First-principles data

| Crystal | System | Functional | Remark | C 1s XPS binding energy referred to the vacuum level of the surface before adsorption and calibrated to a single measured peak [eV] |
|---|---|---|---|---|
| α-cristobalite SiO2(101) with 4.9 single silanols per nm² | C atom (in C6H15HfO3; bonded to H, O and 2 C; one of 2 alike) of the adsorbed product of the step O-Hf(OiPr)3* + H2O → O-Hf(OH)(OiPr)2* + iPrOH (earlier: Hf(OiPr)4 monomer binds at O-H and loses OiPr as iPrOH), coverage 0.61 per nm² | PBEsol ΔSCF on r2SCAN+rVV10 geometries | its lab check passed, but had no case like this; the product may have lower forms | 292.01 |